First-principles data

Crystal  Symmetry  Case  Theory  Average nearest-neighbor outward relaxation at the defect site [Å]  Maximum atomic displacement in the host lattice [Å]
ScGaGeSiO$_7$  P1, triclinic  neutral missing O atom (site 5 of 7), 33-atom cell  r²SCAN  -0.372  0.615
InGa$_2$P$_3$  P6$_3$mc, hexagonal  neutral missing Ga atom (site 1 of 2), 36-atom cell  r²SCAN  -0.134  0.452
LiCl  R-3m, rhombohedral  neutral missing Cl atom, under +1% of biaxial strain in the (111) plane, 32-atom cell  GGA-PBEsol  -0.018  0.018
Ag$_2$Ta$_8$O$_{21}$  C2/m, monoclinic  neutral missing O atom (site 1 of 8), 31-atom cell  r²SCAN  -0.263  0.652
Ti$_2$CN  Amm2, orthorhombic  neutral missing C atom (site 2 of 3), 24-atom cell  GGA-PBEsol  0.081  0.094
ordered InSe$_{0.75}$S$_{0.25}$  P3m1, trigonal  neutral missing S atom, 32-atom cell  r2SCAN+D3(BJ)  -0.220  0.220
ZrSiC$_2$  R3m, rhombohedral  neutral missing Si atom, 28-atom cell  GGA-PBEsol  0.466  0.561
ordered InP$_{0.25}$As$_{0.5}$Sb$_{0.25}$  Pm, monoclinic  neutral Sb-on-In antisite (next to 1 As, 1 P and 2 Sb), 32-atom cell  GGA-PBEsol  0.094  0.236
C  C2/m  neutral C vacancy (site 1 of 2), 36-atom cell  rev-vdW-DF2  0.047  0.057
ordered Hf$_{0.5}$Zr$_{0.5}$N  P-3m1, trigonal  neutral missing N atom (next to 6 Zr), 32-atom cell  DFT-LDA  0.039  0.042
TiSnGe₂O₈  Cmmm, No. 65  neutral oxygen monovacancy (V_O) (next to 2 Ge and 1 Ti), calculated in a cell of 24 atoms  GGA-PBEsol  0.011  0.160
Fe$_2$Pt$_3$Ni$_3$  P-4m2, tetragonal  neutral Ni-on-Fe antisite (next to 4 Ni and 8 Pt), under -2% of biaxial strain in the (001) plane, 32-atom cell  GGA-PBEsol  0.003  0.014